Computed values

crystal; symmetry; system; method; remark; result
alpha-quartz GeO2; P3121; Y on Ge's site, charge +1, spin 1, about C1 symmetry, nucleus: O with 2 Ge at 1.75 to 1.76 Å, 5.36 Å from the atom with the most spin; HSE06 hybrid DFT; "a lower, rearranged state exists; the ground state is unsure"; site-projected net spin of p character (PAW sphere) 0.022 electrons
reactant complex of the gas-phase protolysis Sc(acac)3 + HCl → Sc(acac)2Cl + Hacac; -; "singlet; Hacac: acetylacetone (enol), acac: acetylacetonate"; PW6B95-D3(BJ)//ωB97X-D3(BJ); not checked against measurements; H(298 K) − ΣH(free reactants, 298 K) -32.2 kJ/mol
monoclinic HfO2; P21/c; Ta on Hf's site next to interstitial H, charge +1, spin 1/2, about C1 symmetry, nucleus: Hf with 7 O at 2.04 to 2.24 Å, 3.53 Å from the atom with the most spin; HSE06 hybrid DFT; "hardly checked against measurements for such a metal; this charge is never the stable one; the isotropic part lacks core polarization"; "isotropic hyperfine coupling constant of ¹⁷⁷Hf 14.1 MHz; dipolar ¹⁷⁷Hf hyperfine coupling constant T (A∥ = a_iso + 2T) -0.48 MHz"
In-Ga-Zn oxide (amorphous, 2:1:3 metal atomic ratio); -; "O atom (neighbours Zn at 2.02 Å (which has 4 O), Zn at 2.04 Å (4 O), In at 2.12 Å (5 O), Zn at 2.21 Å (5 O); 2.69 Å from the defect) at an O vacancy (charge +2; the missing O was bonded to 2 In and 1 Zn; nearest metals Zn at 2.1 Å, In at 2.2 Å, In at 2.3 Å, In at 3.3 Å and Zn at 3.5 Å), convolved with a 1 eV broadening function, energies calibrated on the observed peak of ZnO"; r²SCAN with half a core hole; "such values missed their lab check; a learned potential made the glass"; "E_onset (O K-edge, σ = 0.25 Mb) 530.97 eV; intensity-weighted mean energy of the O K-edge absorption (528–548 eV) 538.51 eV; energy position of peak 1 of 2 in the O K-edge X-ray absorption near-edge structure 533.9 eV; hν at the 2nd of 2 O K-edge absorption maxima 539.9 eV"
SiC; P63mc; 6H polytype, in shear on (0001) along [1-100], other stresses relaxed; r2SCAN meta-GGA; "not checked against measurements; the crystal gives way abruptly"; engineering shear strain γm corresponding to the stress maximum 26.7 %
YAl3N4 (yttrium aluminum nitride); No. 8; Y-site Bi (Bi_Y), alloy with ordered site occupancies; r2SCAN meta-GGA; -; "Q_Bader(Bi), q = +2 1.85 e; Q_Bader(Bi), q = +1 1.56 e; Q_Bader(Bi), q = 0 1.38 e; Q_Bader(Bi), q = -1 0.91 e"
amorphous In-Ga-Zn oxide (In:Ga:Zn = 3:1:2); -; O atom (neighbours Zn at 2.04 Å (which has 5 O), In at 2.06 Å (6 O), In at 2.13 Å (6 O), Ga at 2.25 Å (5 O)), defect-free, quenched sample 7, 1 eV broadening, energy scale calibrated to ZnO's measured peak; r²SCAN with half a core hole; "not checked against measurements; a learned potential made the glass"; "X-ray absorption cross-section σ at O K-edge peak 1 of 4 0.82 Mb; cross section at the 2nd of 4 maxima in the O K-edge NEXAFS 0.89 Mb; σ_peak (O K-edge XAS, peak 3 of 4) 0.97 Mb; O K-edge XAS peak cross-section (peak 4 of 4) 0.77 Mb"
reaction Ni(CH2CHCH2)(Cp)* → Ni(CH2CHCH)(Cp)* + H* on Ni-terminated δ-Ni2Si(100) (axes b < a < c) precovered with 3.8 Cl per nm²; -; supercell area of 1.05 nm²; rev-vdW-DF2; "this method missed its lab check on clean surfaces' barriers; the barrier may be too high, as the path starts above the reactants' lowest state; the layer rearranges into a higher form than its reference, and a lower one may exist"; apparent activation energy relative to the gas-phase reactant -1.81 eV